Mg4Ta2O9 (0001) with an Au (111) overlayer, fit 2 by r²SCAN+rVV10 -> shortest film–substrate distance 2.70 angstrom, interface dipole barrier 0.725 eV
CdZnTe2 (100) [zincblende (110)] with a rhombohedral InSe (0001) overlayer by r²SCAN+rVV10 -> ideal work of separation (W_sep) 0.172 J m-2, shortest film–substrate distance 3.60 angstrom, interface dipole barrier -0.00279 eV
Ta2Se (001) with a Li (100) overlayer, fit 2 by r²SCAN+rVV10 -> ideal work of separation (W_sep) 0.820 J m-2, shortest film–substrate distance 2.48 angstrom, contact potential -0.686 eV
Y3ScO6 (R-3), (21-34) facet by DFT-r2SCAN -> γ_surf 1.36 J m-2
1L-PtTe2/1L-PdSe2 by r²SCAN+rVV10 with HSE06 band edges -> band offset CBM(PtTe2) − CBM(PdSe2) -0.283 eV
ZnSe (110)/BiOCl (001) interface, fit 2 by r²SCAN+rVV10 with HSE06 band edges -> band offset VBM(ZnSe) − VBM(BiOCl) 2.41 eV, band offset CBM(ZnSe) − CBM(BiOCl) 1.38 eV
HfCdZn4 (F-43m), no spin by DFT-r2SCAN -> bulk modulus 101 GPa
La0.5Y0.5InO3/PbZrO3 heterojunction on BiScO3(001) by a dielectric-dependent hybrid+SOC (remark: this method failed a lab check: barrier for electrons) -> band offset CBM(PbZrO3) − CBM(La0.5Y0.5InO3) -0.843 eV
1L-InOBr/1L-Cu2WS4 by r²SCAN+rVV10 with HSE06 band edges -> band offset CBM(InOBr) − CBM(Cu2WS4) -0.430 eV
CaO (100) with a MgTa2O6 (100) overlayer by r²SCAN+rVV10 -> ideal work of separation (W_sep) 0.658 J m-2, shortest film–substrate distance 1.97 angstrom, interface dipole barrier 2.20 eV
ThOTe (001) with a CaF2 (110) overlayer by r²SCAN+rVV10 -> ideal work of separation (W_sep) 0.239 J m-2, shortest film–substrate distance 3.24 angstrom, interface dipole barrier -0.100 eV
ZnSiAs2 (101) with a PbZrO3 (001) overlayer by r²SCAN+rVV10 -> ideal work of separation (W_sep) 0.549 J m-2, shortest film–substrate distance 2.06 angstrom, interface dipole barrier -0.934 eV